Calculated properties

## lithium zinc nitride (LiZnN), thin film exposing the (110) face, about 10 Å thick, with Cu for the outermost Li
GGA-PBE results
work function φ: 4.59 eV

## nickel (Ni) in Fm-3m, (110) surface plane, 3.7 Å film
GGA-PBEsol results
work function φ: 4.11 eV
measured: work function 5.04 eV (fcc, single crystal, (110) face, photoemission)

## Nb5Te4 in I4/m, (001) surface plane, 7.3 Å film
GGA-PBE results
work function φ: 4.05 eV

## TiCo2Be in Fm-3m, (110) surface plane, 5.9 Å film
GGA-PBE results
work function φ: 4.48 eV